InNbHfC in P3̄m1 was studied in DFT-PBEsol (remark: without LO-TO splitting), where its highest phonon wavenumber at q = 0 (without LO–TO splitting) equals 632 cm⁻¹.

Within DFT (r2SCAN), Ta3Mo in P4/nmm is found to have an atomic volume of 17.3 A^3/atom.